1. Al(N(CH3)2)2(acac) adsorbed on Al-terminated RuAl(100), acac: acetylacetonate: optB88-vdW//rev-vdW-DF2 (remark: the same calculation in rev-vdW-DF2 missed its lab check on binding energies) harmonic free energy of adsorption at 10 Pa (200 °C) -1.88 eV, harmonic free energy of adsorption at 10 Pa (300 °C) -1.51 eV, harmonic free energy of adsorption at 10 Pa (400 °C) -1.16 eV
2. single carbon atom substituted into the iridium lattice 1.8 Å beneath the (100) face, C shifts off the site during geometry optimization: rev-vdW-DF2 (remark: the real surface reconstructs, unlike this one) height of C above the clean surface's top atoms 0.36 Å, displacement of C from the lattice site 2.19 Å, distance from C to the nearest Ir 1.99 Å, Bader charge of C -0.53 e, largest displacement of a host atom 0.04 Å